Simulation summary

TiF3 [Cmmm]
functional: r2SCAN+U
distance between the nearest titanium and fluorine atoms: 1.97 angstrom

Rb3Li2YF9 [P-3m1]
functional: DFT-r2SCAN
distance between the nearest lithium and fluorine atoms: 1.96 angstrom
distance between the nearest yttrium and fluorine atoms: 2.16 angstrom
distance between the nearest rubidium and fluorine atoms: 2.87 angstrom